First-principles data

crystalline Zr3WC4 on amorphous Al2O3 with 2 O/nm² between them by r2SCAN with HSE06 band edges (remark: a learned potential made the glass; doubtful) => p-type Schottky barrier height 4.428 eV
amorphous Ta0.5Y0.5O1.45N0.36 on 4H-SiC by r2SCAN with hybrid band edges (remark: a learned potential made the glass) => hole injection barrier 1.499 eV
a-ZrO₂/crystalline ReTa interface, with 7 O/nm² at the interface by r2SCAN with HSE06 band edges (remark: a learned potential made the glass; doubtful) => p-type Schottky barrier height 3.846 eV
orthorhombic Pd₇Se₄(010)/rhombohedral Bi₂Se₃(0001) contact by r2SCAN+rVV10 with HSE06 band edges (remark: this method failed a lab check: a barrier's change between two metals on one substrate) => p-type Schottky barrier height 0.83 eV
GaN–a-Ca₀.₈Ta₀.₂O₁.₁₁N₀.₁₂ interface by r2SCAN with hybrid band edges (remark: a learned potential made the glass) => hole injection barrier 0.511 eV
P63/mmc PtSb(10-10) on C2/c Bi2Se3O10(110) by r2SCAN+rVV10 with HSE06 band edges (remark: this method failed a lab check: a barrier's change between two metals on one substrate) => p-type Schottky barrier height 3.57 eV
GaN–a-Hf₀.₇Ta₀.₃O₂.₁₅ interface by r2SCAN with hybrid band edges (remark: a learned potential made the glass) => hole injection barrier 1.136 eV
a-SiO₂/Lu₃Sn interface by r2SCAN with HSE06 band edges (remark: a learned potential made the glass; doubtful) => p-type Schottky barrier height 5.731 eV
a-HfO₂/Y₃Ni interface by r2SCAN with HSE06 band edges (remark: a learned potential made the glass; doubtful) => p-type Schottky barrier height 4.563 eV
cubic Mo₃Si(100)/eulytite-type Bi₄Ge₃O₁₂(100) contact by r2SCAN+rVV10 with HSE06 band edges (remark: this method failed a lab check: a barrier's change between two metals on one substrate) => p-type Schottky barrier height 2.76 eV
a-Al₂O₃/crystalline Zr₃TiC₄ interface, with 7 O/nm² at the interface by r2SCAN with HSE06 band edges (remark: a learned potential made the glass; doubtful) => p-type Schottky barrier height 3.815 eV
a-Al₂O₃/Ba₃Ru interface by r2SCAN with HSE06 band edges (remark: a learned potential made the glass; doubtful) => p-type Schottky barrier height 5.10 eV
amorphous Si0.5Zr0.5O1.22N0.52 on GaN by r2SCAN with hybrid band edges (remark: a learned potential made the glass) => hole injection barrier 0.126 eV
a-HfSiO₄/crystalline Ti₃TaN₄ interface, with 4.5 O/nm² at the interface by r2SCAN with HSE06 band edges (remark: a learned potential made the glass; doubtful) => p-type Schottky barrier height 3.24 eV
crystalline Cu3Ni on amorphous Al2O3 with 7 O/nm² between them by r2SCAN with HSE06 band edges (remark: a learned potential made the glass; doubtful) => p-type Schottky barrier height 1.909 eV
a-SiO₂/SbW interface by r2SCAN with HSE06 band edges (remark: a learned potential made the glass; doubtful) => p-type Schottky barrier height 4.834 eV